DFT results

1. Ca16Sn15SiO48 (space group P-1): GGA-PBEsol theoretical density 5.49 g cm⁻³, energy relative to competing phases 21 meV per atom
2. Li₄MgSb₂ (space group #160): r²SCAN+rVV10 theoretical density 3.46 g cm⁻³, energy relative to competing phases 2 meV per atom, cohesive energy Ec 2.69 eV per atom
3. BaMg2Sb2 (space group P-3m1): r²SCAN+rVV10 theoretical density 4.44 g cm⁻³, energy relative to competing phases -112 meV per atom, cohesive energy Ec 3.24 eV per atom [observed: density 4.47 g/cm³ (Al2CaSi2 type, X-ray density)]
4. NiAuBi₂ (space group #164): r2SCAN meta-GGA theoretical density 12.45 g cm⁻³, energy relative to competing phases -1 meV per atom, cohesive energy Ec 3.17 eV per atom, Fermi-level density of states 0.43 per eV per atom
5. ZrGe₃ (space group #63): r2SCAN meta-GGA theoretical density 6.99 g cm⁻³, energy relative to competing phases 99 meV per atom, cohesive energy Ec 4.70 eV per atom, Fermi-level density of states 0.24 per eV per atom
6. ThCu₅In (space group #62): r2SCAN meta-GGA theoretical density 10.01 g cm⁻³, energy relative to competing phases -49 meV per atom, cohesive energy Ec 4.20 eV per atom, Fermi-level density of states 0.36 per eV per atom
7. pyrite-type CdSe₂: r²SCAN+rVV10 theoretical density 6.13 g cm⁻³, energy relative to competing phases 21 meV per atom, cohesive energy Ec 2.70 eV per atom
8. Sm₃TmO₆ (space group #206): r²SCAN+rVV10 theoretical density 7.63 g cm⁻³, energy relative to competing phases 12 meV per atom